Crystal  Symmetry  System  Functional  Result
Ga2Sr2BaSi2  -  (010)-oriented film, ~12 Å thick, indexed on the ordered crystal's axes, outermost Ba replaced by Ca  HISS  electron work function 3.43 eV
Al5InP4Sb2  P3m1  neutral point defect In_P (site 4 of 4), 48-atom supercell, referenced to the pure elements  DFT-PBEsol  ΔEf 2.90 eV